Calculated properties

- a-InGaZnO4 obtained at a quenching rate of 3 K ps⁻¹, In atom (neighbours O at 2.09, 2.11, 2.13, 2.18 and 2.23 Å; nearest metal Zn at 2.97 Å; 2.16 Å from the defect) at an O vacancy with one H 2.5 Å away (charge 0; as H on metal; the missing O was bonded to 3 In; the metals nearest to the vacant site are In at 2.1 Å, In at 2.1 Å, In at 2.2 Å, Zn at 2.9 Å and Ga at 3.5 Å): r²SCAN (remark: not checked against measurements; a learned potential made the glass; it may ionize in a larger cell; this method's Ga and In couplings were 30 to 70% too small in two measured radicals; the isotropic part lacks core polarization; this form is never the stable one in HSE06) isotropic hyperfine parameter a for In-115 947 MHz, smallest-magnitude principal value of the ¹¹⁵In hyperfine tensor 913 MHz, principal hyperfine parameter A_ii of ¹¹⁵In (second largest in magnitude) 916 MHz, strongest principal hyperfine coupling to the indium-115 nucleus 1013 MHz